With HSE06 hybrid DFT, we obtain for MnZrO3 [R3c] (-0.75% biaxial strain in the (0001) plane) a calculated energy band gap of 4.52 eV.
Calculations on cubic TiBaO3 [Pm-3m, No. 221] with MACE-MPA-0 (machine-learned potential) yield an energy relative to the Amm2 phase of 12.06 meV per atom.